Calculated properties

As4NiPdSr2 (No. 38) was studied in PBEsol, where its V/N equals 20.4 Å^3/atom.
Within r²SCAN+rVV10, Al3CrGe2La3 (No. 189) is found to have a DOS near E_F (about ±0.2 eV) of 0.338 states/eV per atom, a spin polarization near the Fermi level of -16.57 % and a largest atomic spin magnetic moment of 3.393 Bohr magnetons.
A Ni atom occupying a vanadium lattice site (site 1 of 4) in ordered Zr0.5Ti0.5VN2 (No. 160) (8.33% Ni doping) was studied in r2SCAN (remark: doubtful: the cells may differ in a second way, such as a distortion that only some of them made, so their differences needn't come from the stated change), where its DOS near E_F (about ±0.4 eV) equals 0.525 states/eV per atom.
Within SG4, Ba2PtSi(010) surface (No. 38) (5.0-Å-thick slab) (remark: doubtful: it includes the strain energy of another functional's geometry) is found to have a surface formation energy of 0.48 J m⁻².
An Ag atom occupying a Zn lattice site in N6Zn (No. 1) (1/4 substitution) was studied in PBEsol (remark: doubtful: it relaxed to a cell whose proportions differ from the given one's by over 8%), where its net spin magnetic moment per cell equals 1 Bohr magnetons and its largest atomic spin magnetic moment equals 0.288 Bohr magnetons.
Neutral Ni on the Rh site (site 1 of 3) in Ni3Rh3Ta2 (No. 47) (32-atom supercell, elemental reference states) was studied in PET-OMat-S (machine-learned potential), where its formation energy equals 0.61 eV.
A Mn atom occupying an In lattice site in alpha′-Ag3In (1/8 substitution) was studied in r2SCAN, where its DOS near E_F (about ±0.4 eV) equals 0.304 states/eV per atom, its spin polarization near the Fermi level equals -4.74 %, its net spin magnetic moment per cell equals 4.481 Bohr magnetons and its largest atomic spin magnetic moment equals 4.501 Bohr magnetons.
A Bi atom occupying a Sb lattice site in Ga4Sb2SeSn (No. 121) (1/10 substitution) was studied in PET-OMat-S+D3(BJ) (machine-learned potential), where its ΔE_sub equals 0.42 eV.
Within PET-OMat-S (machine-learned potential), Sc substituting for Ni in L12 MnNi3 (Pm-3m) (1 in 24) is found to have a ΔE_sub of -0.10 eV.
Within r2SCAN, CuPY(11-20) surface (No. 187) (7.8-Å-thick slab) is found to have a mean nearest-neighbor separation of 2.461 Å, a film thickness (nucleus to nucleus) of 5.952 Å and a shortest nearest-neighbor distance of 2.235 Å.
A neutral Li interstitial defect in Si5Sn (No. 36) (calculated in a cell of 36 atoms) was studied in r2SCAN, where its DOS near E_F (about ±0.4 eV) equals 0.165 states/eV per atom.
Within HSE06, Au3Ca4Rh(10-10) surface (No. 166) (7.2-Å-thick slab) is found to have a workfunction of 2.87 eV.